CF₃COOH/Si(111):H, with each top-layer Si bonded to a single H, molecular adsorption, coverage 0.87 nm⁻²
functional: r2SCAN+rVV10
remark: at best metastable, as a reacted form is lower in r2SCAN+rVV10
closest-contact distance between adsorbate H and surface H atoms not bonded to each other: 1.79 Å
largest C-F bond length change, adsorbed minus free molecule: -0.012 Å
largest O-H bond length change, adsorbed minus free molecule: 0.007 Å
largest C-O bond length change, adsorbed minus free molecule: -0.004 Å